Simulation summary

HSE06 gives trigonal LaHgTc2O8 (P-3m1, No. 164) a calculated band gap of 0.0 eV.

r²SCAN gives Sc2InSe (R3m) a calculated band gap of 0.0 eV.

HSE06 gives CuSbTe (Pnma) a calculated band gap of 0.3 eV.

HSE06 gives orthorhombic FePd3Cu2 (Cmmm, No. 65) a calculated band gap of 0.0 eV.